Computed values

Au3Ga2Te4 (C2/c) by r2SCAN+rVV10 => ρλ along the worst axis 556 ×10⁻¹⁶ Ω m²
Cs4CdU3O12 (Im-3m) by r²SCAN => Bader partial charge averaged over Cs sites 0.84 e, Bader partial charge averaged over Cd sites 1.37 e, Bader partial charge averaged over U sites 2.96 e, Bader partial charge averaged over O sites -1.14 e
Y2IrO6 (#14) by r²SCAN => number of electrons in occupied 4d states per Y atom 1.1, occupied Y 4d band center relative to the valence band maximum -3.39 eV, number of electrons in occupied 5d states per Ir atom 6.0, occupied Ir 5d band center relative to the valence band maximum -5.19 eV, number of electrons in occupied 2p states per O atom 4.8, occupied O 2p band center relative to the valence band maximum -2.82 eV
strontium sulphate (#88) by HSE => computed bandgap 7.97 eV
MgIrTaO6 (#102), Mössbauer signal from 193Ir nuclei by r²SCAN => Ir IS vs. Ir metal -0.21 mm/s
Sr2Pd2Ag3 (C2/m) by r²SCAN => absolute value of eQV_zz/h at the palladium nucleus 165 MHz, highest Pd NQR frequency 45.3 MHz
Ca2ScSbO6 (C2/m) by r²SCAN => volume 12.3 Å³/atom
Ag2ZrTeO6 (#225) by r2SCAN shifted to the HSE06 gap => direct optical absorption onset E_onset at 10 μm⁻¹ 5.12 eV, optical absorption coefficient for vertical transitions at a wavelength of 589 nm 0.00 per μm, photovoltaic efficiency limit of a 0.5 μm film from direct optical transitions 0.0 %